Simulation summary

Q: What does r2SCAN+rVV10 give for Br$_8$PaSrTl$_2$ (P2/m)?
A: The magnetic moment is 0.08 μ_B/atom.

Task: estimate the r2SCAN+rVV10 result for C$_7$H$_7$MgNO$_6$ (C2/c).
Answer: band gap pressure coefficient -52.6 meV/GPa, theoretical volumetric deformation potential of the energy gap 1.20 eV, theoretical derivative of the smallest direct gap with respect to ln V 1.24 eV and K 22.7 GPa

Q: What does r²SCAN give for CuIr$_2$Zn (C2/m)?
A: The E$_{form}$ is -0.07 eV atom⁻¹.

Task: estimate the r²SCAN result for CoPt$_2$Rh$_3$ (C2/m).
Answer: average QTAIM atomic volume of Co 10.1 Å³, average QTAIM atomic volume of Rh 14.0 Å³ and average QTAIM atomic volume of Pt 16.0 Å³

Q: What does GW (G₀W₀@r2SCAN) give for inverse trirutile Cr$_2$O$_6$W?
A: The theoretical smallest direct band-gap energy E$_g$,dir is 2.24 eV, the theoretical SOC-corrected band gap is 1.99 eV, the renormalisation factor Z at the valence-band maximum is 0.69 and the CBM quasiparticle weight Z is 0.74.

Task: estimate the r²SCAN result for BaGePt$_2$Sb (P2$_1$/m).
Answer: Ba 5d partial density of states at the Fermi level per eV per Ba atom 0.45, Pt 5d partial density of states at the Fermi level per eV per Pt atom 0.30, Ge 4s partial density of states at the Fermi level per eV per Ge atom 0.041, Ge 4p partial density of states at the Fermi level per eV per Ge atom 0.41, Sb 5s partial density of states at the Fermi level per eV per Sb atom 0.028 and Sb 5p partial density of states at the Fermi level per eV per Sb atom 0.51

Task: estimate the r²SCAN result for Sc$_3$Zr$_{13}$ (Amm2).
Answer: smallest zirconium–zirconium separation d$_{min}$ 3.16 Å and nearest-neighbour Sc–Zr distance 3.18 Å

Q: What does r²SCAN give for ordered Na$_{0.5}$Li$_{0.5}$TaS$_2$ (P$\bar{3}$m1)?
A: The electron effective mass for density of states calculations is 1.9 m_e, the conduction-band effective DOS at room temperature is 6.6e+19 cm⁻³, the E$_{CB2}$ − E$_{CB1}$ is 0.63 eV, the hole effective mass is 0.59 m_e, the hole density-of-states effective mass is 0.59 m_e and the effective valence band density of states (300 K) is 1.1e+19 cm⁻³.